DFT results

Q: What does r²SCAN+rVV10 give for LaNb3S6 (P6322)?
A: The net magnetization is 0.00 μB per atom.